{"formula": "Ge4SeS3", "sg": "R3m, no. 160", "xc": "rev-vdW-DF2", "hole mass (harmonic mean over directions) [m_e]": 0.214, "shear modulus (Hill average) [GPa]": 25.93, "Young's modulus (Hill average) [GPa]": 64.52, "elastic constant C11 [GPa]": 99.61, "elastic constant C12 [GPa]": 28.96, "elastic constant C13 [GPa]": 28.72}
{"formula": "In3Al6CN8", "sg": "P1", "case": "far pair", "xc": "r²SCAN", "net spin moment of the cell [μB]": 2, "largest spin moment on one atom [μB]": 0.391}